Computed values

Formula, Space group, Functional, Result
PdPt4Au, No. 123, r2SCAN meta-GGA, Pd magnetic moment 0.28 μ_B
SrBe2MnF8, No. 12, r²SCAN+U, Mn magnetic moment 4.21 μ_B
ScZrCoRu, No. 99, r2SCAN meta-GGA, Sc magnetic moment -0.18 μ_B; Zr magnetic moment -0.18 μ_B; Co magnetic moment 1.28 μ_B
KNa2CrF6, No. 14, r²SCAN+U, Cr magnetic moment 2.40 μ_B
PaVI6, No. 162, r²SCAN+U+rVV10, Pa magnetic moment 1.07 μ_B; V magnetic moment 2.65 μ_B
BiHfIrO6, No. 163, r2SCAN meta-GGA, Ir magnetic moment 0.80 μ_B; O magnetic moment 0.14 μ_B
MnNi2Ga2, No. 164, r2SCAN meta-GGA, Mn magnetic moment 3.69 μ_B; Ni magnetic moment 0.18 μ_B
LiCl2F8, No. 15, r²SCAN+rVV10, Cl magnetic moment 0.11 μ_B